Within r²SCAN with HSE06 band edges, As$_\text{i}$ in tetragonal TiPbO$_{3}$ in P4mm (remark: a lower state may be missing; a further charge may be stable) is found to have a highest stable charge state of 5 e and a minimum stable charge q$_{min}$ of -1 e. Within rev-vdW-DF2//r²SCAN+rVV10, the reaction SiH4 → SiH3* + H* (opening one of the surface's Si-Si bonds) on Cl-terminated Si(100)-(2×1), one Cl per surface dimer atom (lateral cell area: 1.18 nm²) (remark: r2SCAN+rVV10 missed its lab check on barriers) is found to have a transition-state energy relative to the adsorbed state of 2.16 eV and a transition-state energy relative to the separated reactants of 2.03 eV.